{"formula": "rutile SnO2 (100)", "xc": "DFT-r2SCAN", "surface formation energy [J/m²]": 1.46}